Calculated properties

PBE gives a (111) slab of BaAl2 (space group Fd-3m) (another cut) a surface energy γ of 0.61 J/m². HSE06 gives CoIrCl6 (space group C2/c) a calculated smallest valence-to-conduction band separation at the same k-point of 2.42 eV. r²SCAN predicts that KSbF6 (space group R-3) has a mean atomic volume of 14.9 Å^3/atom. an independent-particle absorption spectrum (r2SCAN, shifted to HSE06's gap) gives PbLu3V4O16 (space group I-4) (gap: HSE06, wavelength: 589, thickness: 500) a calculated blueshift of the optical absorption onset from the electronic band gap of 0.02 eV, a refractive index n (λ = 589 nm) of 2.28 and a double refraction for 589 nm light of 0.166.